Computed values

Rh8CuNi in P4/mmm, 1 + 1 superlattice
functional: MACE-MPA-0 (machine-learned potential)
incompressibility: 240 GPa

2H-GeC
functional: MACE-MPA-0 (machine-learned potential)
incompressibility: 177 GPa

Ce2IrPtSi2 in Imm2, 1 + 1 superlattice
functional: PET-OMat-S (machine-learned potential)
incompressibility: 120 GPa

GdLuTi4Ir4 in P4/nmm, 2 + 2 superlattice
functional: MACE-MPA-0 (machine-learned potential)
incompressibility: 134 GPa